First-principles data

According to r2SCAN+U+rVV10, Na4FeCl6F in F-43m has a NN Na–F separation of 2.13 Å and a NN Fe–Cl separation of 2.41 Å.